compound; space group; method; result
CsK2YbCr2O8; #8; r2SCAN+U; site moments (Yb) -0.72 μB
C15H7NO3; #4; r2SCAN+rVV10; formation energy -0.18 eV per atom
C11H12ClFN2O2; P-1; r2SCAN+rVV10; "mean Bader charge (C) 0.37 e; mean Bader charge (H) 0.17 e; mean Bader charge (O) -1.25 e; mean Bader charge (N) -1.33 e; mean Bader charge (Cl) -0.25 e; mean Bader charge (F) -0.69 e"
LaMg2Cu2Ge2; R-3m; DFT (r2SCAN); "quadrupole coupling size (Mg) 1.83 MHz; highest NQR line (Mg) 0.550 MHz; field gradient Vzz (Cu) 3.80 ×10²¹ V/m²; field gradient's asymmetry (Cu) 0.00; quadrupole coupling size (Cu) 20.2 MHz; highest NQR line (Cu) 10.1 MHz"
Ni3Ir; Pmm2; DFT (r2SCAN); "mean Bader charge (Ni) 0.15 e; mean Bader charge (Ir) -0.45 e"
SrMn4O8; #12; r2SCAN+U; "electron density of states mass 1.6 m_e; effective density of conduction states at 300 K 5.3e+19 per cm³; distance to the next conduction band of its spin 0.12 eV; distance to the conduction bottom of the other spin 0.63 eV; hole mass 1.8 m_e; hole density of states mass 1.5 m_e"
MgAuBi; #216; hybrid DFT (HSE06); theoretical band gap 0.00 eV
Ca2Rh2Zn; Immm; DFT (r2SCAN); "interband ε2 (0.5 eV) 36; interband ε2 (0.75 eV) 27; interband ε2 (1 eV) 17; interband ε2 (1.25 eV) 23; interband ε2 (1.5 eV) 16; interband ε2 (2 eV) 13"
Li2UF6; #162; r2SCAN+U; "theoretical least direct gap 2.24 eV; theoretical band gap with spin-orbit coupling 1.87 eV"
Rb2TcI5Br; #107; r2SCAN+rVV10; mean electron effective mass 1.40 electron masses
BaPd2Zn5; #71; DFT (r2SCAN); "permittivity at 633 nm (ε1) -20; permittivity at 633 nm (ε2) 12"
Sc4Rh2InGa; #166; DFT (r2SCAN); bulk modulus 111 GPa